| crystal | space group | system | method | remark | result |
|---|---|---|---|---|---|
| In3Ga4P6As | R3m, #160 | - | r2SCAN meta-GGA | - | average volume per atom 22.9 Å3/atom |
| CdHg3S4 | R3m, #160 | at 0.5 GPa | DFT (PBEsol) | without LO-TO splitting | highest-frequency Γ mode without LO–TO splitting 292 1/cm |